First-principles data

According to hybrid DFT (HSE06), V_C near the polar-face nitrided SiO2–4H-SiC interface (3.8 Å into the 4H-SiC from interface 1, the Si face, (0001), of 4H-SiC against nitrided SiO2, at a site bonded to 4 Si) (remark: one site in one model; a metastable level; this method missed its lab check; includes rebonding) has an optical transition level for charge -1 → -2 above E_V of 4H-SiC of 3.31 eV, an E_relax after vertical transition (-1 → -2) of 0.82 eV, an optical transition level for charge -2 → -1 above E_V of 4H-SiC of 1.96 eV, an E_relax after vertical transition (-2 → -1) of 0.53 eV and a 1D configuration coordinate offset ΔQ, charge states -1/-2 of 6.7 amu^½ Å.